Simulation summary

- W(110) with a (2×1) overlayer of 0.5 ML O in threefold hollow sites, MoOCl4 adsorbed, 1.13 nm² supercell: transition-state theory on r2SCAN+rVV10 (remark: not checked against measurements; a structure isn't fully relaxed; includes a rearrangement of the surface) Arrhenius parameter E_a of molecular desorption at 250 °C 2.85 eV, log10(A_des / s⁻¹) for molecular desorption at 250 °C 18.6, log10(k_des/s⁻¹) for molecular desorption at 150 °C -15.4, log10(k_des/s⁻¹) for molecular desorption at 250 °C -8.9, log10(k_des/s⁻¹) for molecular desorption at 350 °C -4.5, log10(k_des/s⁻¹) for molecular desorption at 450 °C -1.3
- bare Cu(111) slab, bis(ethylcyclopentadienyl)ruthenium adsorbed on a full inhibitor layer of p-toluidine (bound by toluidine → C7H8N* + ½ H2; 4.0 per nm²), less one molecule per cell,, 1.48 nm² supercell: r2SCAN+rVV10 minimum distance between hydrogen atoms of the molecule and hydrogen atoms of the inhibitors 2.13 Å, height of the precursor Ru atom above the topmost heavy atom of the undisturbed layer 0.9 Å, net Bader charge on the adsorbed molecule 0.00 e
- amorphous HfO2 with 6.7 OH per nm², reaction O-[C6H12BO2]* + HfCl4 → O-HfCl3* + [C6H12BO2]Cl at a full inhibitor layer of pinacolborane (bound by HBpin + H* → BC6H12O2* + H2; 3.3 per nm²), less one molecule per cell,, 1.19 nm² cell, gas at 10 Pa: transition-state theory on r2SCAN+rVV10 (remark: not checked against measurements; one patch of a glass that a learned potential made; with estimated vibrations) log10 of the pre-exponential factor for the reaction from the adsorbed state in s⁻¹ at 250 °C 12.1, log10 k_fwd (k_fwd in s⁻¹, adsorbed reactant) at 250 °C 2.9
- bare Ru(0001) slab, tricarbonyl(trimethylenemethane)ruthenium adsorbed on a full inhibitor layer of benzoic acid (bound by PhCOOH → C7H5O2* + ½ H2; 1.9 per nm²), less one molecule per cell,, 1.57 nm² supercell: r2SCAN+rVV10 (remark: not checked against measurements) adsorption energy for molecular (undissociated) adsorption, negative if favourable -4.01 eV